Task: estimate the r2SCAN result for Ti2TaNbC4 (P2/m).
Answer: imaginary dielectric function ε2 (interband only) at 3 eV 15 and imaginary dielectric function ε2 (interband only) at 5 eV 11

Q: What does r2SCAN give for SrRh2Sb (R-3m)?
A: The imaginary dielectric function ε2 (interband only) at 0.5 eV is 20, the imaginary dielectric function ε2 (interband only) at 0.75 eV is 33, the imaginary dielectric function ε2 (interband only) at 1 eV is 29, the imaginary dielectric function ε2 (interband only) at 1.25 eV is 15, the imaginary dielectric function ε2 (interband only) at 1.5 eV is 11 and the imaginary dielectric function ε2 (interband only) at 2 eV is 11.

Q: What does r2SCAN give for Zr2V3Rh (R-3m)?
A: The imaginary dielectric function ε2 (interband only) at 0.5 eV is 86, the imaginary dielectric function ε2 (interband only) at 0.75 eV is 72, the imaginary dielectric function ε2 (interband only) at 1 eV is 49, the imaginary dielectric function ε2 (interband only) at 1.25 eV is 52, the imaginary dielectric function ε2 (interband only) at 1.5 eV is 54 and the imaginary dielectric function ε2 (interband only) at 2 eV is 28.

Task: estimate the r2SCAN result for La2PdAl3 (P63/mmc).
Answer: imaginary dielectric function ε2 (interband only) at 3 eV 12 and imaginary dielectric function ε2 (interband only) at 5 eV 8.4

Task: estimate the r2SCAN result for VCr2Ir5 (Immm).
Answer: imaginary dielectric function ε2 (interband only) at 3 eV 27 and imaginary dielectric function ε2 (interband only) at 5 eV 8.5

Task: estimate the r2SCAN result for Sr2MgCu2Zn (Ibam).
Answer: imaginary dielectric function ε2 (interband only) at 3 eV 5.5 and imaginary dielectric function ε2 (interband only) at 5 eV 2.4

Q: What does r2SCAN give for Hf2MnRh (Fm-3m)?
A: The imaginary dielectric function ε2 (interband only) at 0.5 eV is 62, the imaginary dielectric function ε2 (interband only) at 0.75 eV is 41, the imaginary dielectric function ε2 (interband only) at 1 eV is 33, the imaginary dielectric function ε2 (interband only) at 1.25 eV is 34, the imaginary dielectric function ε2 (interband only) at 1.5 eV is 30 and the imaginary dielectric function ε2 (interband only) at 2 eV is 24.

Task: estimate the r2SCAN result for Ti4IrIn (C2/m).
Answer: imaginary dielectric function ε2 (interband only) at 0.5 eV 42, imaginary dielectric function ε2 (interband only) at 0.75 eV 41, imaginary dielectric function ε2 (interband only) at 1 eV 43, imaginary dielectric function ε2 (interband only) at 1.25 eV 41, imaginary dielectric function ε2 (interband only) at 1.5 eV 33 and imaginary dielectric function ε2 (interband only) at 2 eV 25

Task: estimate the r2SCAN result for Ti2NbAuC (P4/mmm).
Answer: imaginary dielectric function ε2 (interband only) at 3 eV 12 and imaginary dielectric function ε2 (interband only) at 5 eV 10

Task: estimate the r2SCAN result for PtAl8 (I4/mmm).
Answer: imaginary dielectric function ε2 (interband only) at 3 eV 15 and imaginary dielectric function ε2 (interband only) at 5 eV 4.7

Task: estimate the r2SCAN result for Ti3In (I4/mmm).
Answer: imaginary dielectric function ε2 (interband only) at 0.5 eV 47, imaginary dielectric function ε2 (interband only) at 0.75 eV 36, imaginary dielectric function ε2 (interband only) at 1 eV 35, imaginary dielectric function ε2 (interband only) at 1.25 eV 32, imaginary dielectric function ε2 (interband only) at 1.5 eV 29 and imaginary dielectric function ε2 (interband only) at 2 eV 24

Task: estimate the r2SCAN result for Sc5MgPd6 (Immm).
Answer: imaginary dielectric function ε2 (interband only) at 3 eV 5.2 and imaginary dielectric function ε2 (interband only) at 5 eV 13

Q: What does r2SCAN give for Zr4PdGa (I422)?
A: The imaginary dielectric function ε2 (interband only) at 0.5 eV is 133, the imaginary dielectric function ε2 (interband only) at 0.75 eV is 71, the imaginary dielectric function ε2 (interband only) at 1 eV is 48, the imaginary dielectric function ε2 (interband only) at 1.25 eV is 40, the imaginary dielectric function ε2 (interband only) at 1.5 eV is 29 and the imaginary dielectric function ε2 (interband only) at 2 eV is 17.

Task: estimate the r2SCAN result for TiRh5Si (P4/mmm).
Answer: imaginary dielectric function ε2 (interband only) at 0.5 eV 77, imaginary dielectric function ε2 (interband only) at 0.75 eV 50, imaginary dielectric function ε2 (interband only) at 1 eV 40, imaginary dielectric function ε2 (interband only) at 1.25 eV 38, imaginary dielectric function ε2 (interband only) at 1.5 eV 29 and imaginary dielectric function ε2 (interband only) at 2 eV 24

Task: estimate the r2SCAN result for La2PdAg2 (Amm2).
Answer: imaginary dielectric function ε2 (interband only) at 3 eV 11 and imaginary dielectric function ε2 (interband only) at 5 eV 5.8

Task: estimate the r2SCAN result for Nb10Ge7 (P-31m).
Answer: imaginary dielectric function ε2 (interband only) at 3 eV 16 and imaginary dielectric function ε2 (interband only) at 5 eV 13